Computed values

[r2SCAN] Pd-Sn compound Pd3Sn (Pmmn, No. 59): N(E) within ~0.2 eV of EF = 0.364 states/eV per atom
[PBEsol] PbSi6C (P-42m): N(E) within ~0.2 eV of EF = 0.185 states/eV per atom
[PBEsol] HfNiSi2 (hafnium nickel silicide) (Pmn2_1, No. 31): N(E) within ~0.2 eV of EF = 0.278 states/eV per atom, GH = 72.69 GPa, VRH-averaged elastic modulus E = 191.1 GPa, Hill-averaged Poisson ratio = 0.314, longitudinal acoustic velocity (polycrystalline average) = 5.513 km s⁻¹, polycrystalline transverse sound velocity = 2.869 km s⁻¹
[LDA (VWN)] Mn-Cu-Al compound MnCuAl (P4/nmm, No. 129): N(E) within ~0.2 eV of EF = 0.650 states/eV per atom
[AM05] BaMgAg2Si (barium magnesium silver silicide) (I-4m2, No. 119), lattice fixed to that of BaMgAg2Al: N(E) within ~0.2 eV of EF = 0.459 states/eV per atom
[r²SCAN+SOC] PtTiTe3S (P3m1), on the lattice of PtPdTe3S: N(E) within ~0.2 eV of EF = 0.588 states/eV per atom, maximum site-projected spin moment = 0.439 μB, largest magnitude of the atomic orbital moment μL = 0.009 μB
[BLYP] AlB2-type NbB2 (P6/mmm, No. 191), [11-20], [0001] shear strain component = +3.6%: N(E) within ~0.2 eV of EF = 0.380 states/eV per atom, average vF = 7.560 10⁵ m/s, E_strain = 7.115 meV atom⁻¹, shear stress = 6.503 GPa
[LDA] Zr2C (zirconium carbide) (P-3m1, No. 164): N(E) within ~0.2 eV of EF = 0.733 states/eV per atom
[OFR2] ordered W0.5Mo0.5Pt (P4/mmm, No. 123): N(E) within ~0.2 eV of EF = 0.796 states/eV per atom, average vF = 3.233 10⁵ m/s, relative energy E_rel (reference: Pmm2 structure) = 68.83 meV atom⁻¹
[r2SCAN] MgSnTe (magnesium tin telluride) (F-43m, No. 216): N(E) within ~0.2 eV of EF = 0.511 states/eV per atom, average vF = 5.002 10⁵ m/s, isotropically averaged Drude plasma energy = 3.419 eV, direction-averaged ρλ = 24.64 10⁻¹⁶ Ω m²
[MS2] Pt-Cu-Al compound Pt2CuAl4 (P4/mmm, No. 123): N(E) within ~0.2 eV of EF = 0.290 states/eV per atom
[LDA] Zr3VCN (Imm2, No. 44): N(E) within ~0.2 eV of EF = 0.557 states/eV per atom
[PBEsol] Hf-Zr-Co-Zn compound HfZrCo2Zn (Imm2, No. 44): N(E) within ~0.2 eV of EF = 0.884 states/eV per atom, GH = 48.78 GPa, VRH-averaged elastic modulus E = 133.0 GPa, Hill-averaged Poisson ratio = 0.363, longitudinal acoustic velocity (polycrystalline average) = 4.779 km s⁻¹, polycrystalline transverse sound velocity = 2.213 km s⁻¹
[rev-vdW-DF2] ordered MoGe0.5Sn0.5 (R-3m, No. 166): N(E) within ~0.2 eV of EF = 0.853 states/eV per atom
[LDA] Heusler LuCu2In (Fm-3m, No. 225): N(E) within ~0.2 eV of EF = 0.321 states/eV per atom, average vF = 7.184 10⁵ m/s
[LDA] Zr2InN (P63/mmc): N(E) within ~0.2 eV of EF = 0.416 states/eV per atom
[AM05] BaCdPt2Al (I-4m2), on the lattice of BaCdPt2In: N(E) within ~0.2 eV of EF = 0.475 states/eV per atom
[SOGGA11] ordered GaAs0.5Sb0.5 (R-3m, No. 166): N(E) within ~0.2 eV of EF = 0.444 states/eV per atom, average vF = 9.546 10⁵ m/s
[HSE06+D3(BJ)] S (P4_2/mnm, No. 136): N(E) within ~0.2 eV of EF = 0.326 states/eV per atom, average vF = 8.054 10⁵ m/s
[PBEsol] V5Ru (Cmmm), -0.75% biaxial strain in the (100) plane: N(E) within ~0.2 eV of EF = 0.924 states/eV per atom, E_strain = 1.274 meV atom⁻¹, ⟨σ∥⟩ (tension positive) = -2.270 GPa
[vdW-DF-C09] Zr-Au-Cd compound ZrAuCd4 (P6/mmm, No. 191): N(E) within ~0.2 eV of EF = 0.487 states/eV per atom
[HSE06] V-Os compound V2Os (P-3m1, No. 164): N(E) within ~0.2 eV of EF = 0.331 states/eV per atom, GH = 151.5 GPa, VRH-averaged elastic modulus E = 388.5 GPa, single-crystal elastic constant C11 = 490.6 GPa, single-crystal elastic constant C12 = 187.4 GPa, single-crystal elastic constant C13 = 212.6 GPa
[optB88-vdW] Al-La-Sn compound AlLaSn (P6_3/mmc, No. 194) (remark: doubtful): N(E) within ~0.2 eV of EF = 0.218 states/eV per atom
[HLE17] Sc-Ni-Zn compound Sc2NiZn3 (R-3m, No. 166): N(E) within ~0.2 eV of EF = 0.880 states/eV per atom
[r²SCAN+SOC] V4C2AsSe (P-6m2, No. 187), lattice fixed to that of Ti4C2AsSe: N(E) within ~0.2 eV of EF = 0.787 states/eV per atom
[rVV10] SnSeTe (P-3m1, No. 164), lattice fixed to that of TiSeTe: N(E) within ~0.2 eV of EF = 0.461 states/eV per atom
[PBEsol] Ta-Rh-Zn compound TaRh2Zn (Fm-3m, No. 225): N(E) within ~0.2 eV of EF = 0.730 states/eV per atom, average vF = 2.985 10⁵ m/s, isotropically averaged Drude plasma energy = 3.747 eV, direction-averaged ρλ = 12.43 10⁻¹⁶ Ω m²
[LDA] Sc-Pt-Ga compound ScPtGa (P-62m, No. 189): N(E) within ~0.2 eV of EF = 0.656 states/eV per atom
[r2SCAN] Mo2Ta2C3 (molybdenum tantalum carbide) (C2/m, No. 12): N(E) within ~0.2 eV of EF = 0.392 states/eV per atom
[HSE12+SOC] HfScCu (P4/mmm) (remark: doubtful: the average over energy may be far from the value at the Fermi level itself, and can even change the other way): N(E) within ~0.2 eV of EF = 0.835 states/eV per atom
[PBEsol] HfV3CN3 (Amm2): N(E) within ~0.2 eV of EF = 0.549 states/eV per atom, GH = 182.3 GPa, VRH-averaged elastic modulus E = 454.2 GPa, Hill-averaged Poisson ratio = 0.246, longitudinal acoustic velocity (polycrystalline average) = 7.954 km s⁻¹, polycrystalline transverse sound velocity = 4.619 km s⁻¹
[HSE06] W-Ru-Cu compound W2RuCu (Cmmm, No. 65), lattice fixed to that of W2RuPt: N(E) within ~0.2 eV of EF = 0.425 states/eV per atom